Simulation summary

| formula | space group | case | functional | change in electron potential energy across the fault in the direction of the cation face [eV] |
|---|---|---|---|---|
| zinc monosulfide | F-43m | (111) CTB, a rotation twin, under 3% tensile strain along the plane's normal, counting the work against that constant stress | HSE06 on r2SCAN geometries | 0.012 |